DFT results

[HISS] O interstitial defect in a low-density amorphous InGaZnO4 network (5.53 g cm⁻³), at a site where it rests at charge 0 as a peroxide ion, with O bonded to In at 2.29 Å, In at 2.29 Å, and O bonded to In at 2.12 Å, In at 2.22 Å, In at 2.31 Å (remark: a learned potential made the glass; not checked against measurements, and a related check on crystals missed; a single hole may be bound too weakly; one site in one model; a lower form exists): (−2/−1) charge transition level below the CBM = 1.86 eV, (−2/−1) charge transition level above the VBM = 1.43 eV
[HSE] 2H-MoS2, K_Mo (remark: not converged with the cell's size; a lower state may be missing): (−2/−1) charge transition level below the CBM = 0.71 eV
[HISS] O interstitial in amorphous Ga-Zn-O (Ga:Zn = 1:2), at a site where it rests at charge 0 as a peroxide ion, with O bonded to Zn at 1.96 Å, Ga at 1.98 Å, and O bonded to Ga at 1.89 Å, Zn at 2.08 Å (remark: a learned potential made the glass; not checked against measurements, and a related check on crystals missed; one site in one model): (−2/0) charge transition level below the CBM = 2.11 eV, (−2/0) charge transition level above the VBM = 1.55 eV